According to DFT-PBEsol, RbTcF6 in Fm-3m has a bulk modulus of 13 GPa.

At the SevenNet-0 (machine-learned potential) level, ScNbO4 in C2/c shows a bulk modulus of 137 GPa.